Computed values

crystal  symmetry  system  functional  result  experiment
Fe$_{2}$CoAl$_{2}$Ga$_{2}$  #69  superlattice with 1/1 periodicity  PET-OMat-S (machine-learned potential)  K$_{0}$ 147 GPa  -
MgSnSbAs  #9  -  PET-MAD-S 1.6+D3(BJ) (machine-learned potential)  θ$_{D}$ from elastic constants 214.2 K  -
NiIrGe2  Pmc21  1 + 1 superlattice  DFT-r2SCAN  average bond length from Ir to its 10 closest atoms 2.663 Å  -
NiAs-type aluminum arsenide  -  -  PET-MAD-S 1.6 (machine-learned potential)  G$_{H}$ 28.69 GPa; E$_{VRH}$ 77.79 GPa; elastic constant C$_{11}$ 143.4 GPa; elastic constant C$_{12}$ 63.62 GPa; elastic constant C$_{13}$ 58.13 GPa; elastic constant C$_{33}$ 162.4 GPa  AlAs (F-43m): shear modulus = 44 GPa, Young's modulus = 116 GPa
Ta$_{8}$MnFeP$_{2}$  #89  superlattice with 1/1 periodicity  DFT-PBEsol  volume 15.5 Å^3/atom  -
Ca$_{2}$Cu$_{3}$Ga  #166  -  DFT-PBEsol  volume 17.3 Å^3/atom  -
SiGeS$_{2}$Se$_{2}$  #12  superlattice with 1/1 periodicity  GLLB-SC  computed bandgap 2.83 eV  -
Zr$_{2}$CN  #123  superlattice with 1/1 periodicity  MS2  volume 12.4 Å^3/atom  -
FeRuN4  P2/m  1 + 1 superlattice  DFT-r2SCAN  volume 8.3 Å^3/atom  -
dichlorophosphazene  #36  -  GLLB-SC  computed bandgap 7.48 eV  -
Nb$_{2}$Ir$_{3}$Ru$_{3}$  #187  superlattice with 1/1 periodicity  DFT (LDA)  density of states within about 0.4 eV of the Fermi energy 0.974 states/eV per atom  -
Mg3ZnSe4  P-43m  -  HSE03  reflectance at 589 nm 15.28 %; index of refraction at 589 nm 2.283; 589 nm extinction coefficient 0.000; index of refraction at 193 nm 2.546; 193 nm extinction coefficient 1.756  -
NbVReMoB$_{4}$  #38  superlattice with 2/2 periodicity  PET-OMAD-S (machine-learned potential)  volume 10.0 Å^3/atom  -
VPdAu  #47  superlattice with 1/1 periodicity  DFT-PBEsol  computed bandgap 0.00 eV  -
YZrCo2Al  Imm2  -  r²SCAN+rVV10  density of states within about 0.4 eV of the Fermi energy 0.899 states/eV per atom  -
ZrCu  #65  -  DFT (LDA)  density of states within about 0.4 eV of the Fermi energy 0.960 states/eV per atom  -